{"formula": "Cu3Ni2", "sg": "C2/m", "case": "-1% uniaxial strain along [100]", "xc": "PBEsol", "remark": "doubtful: the average over energy may be far from the value at the Fermi level itself, and can even change the other way", "average DOS within approximately ±0.2 eV of the Fermi level [states/eV per atom]": 0.813}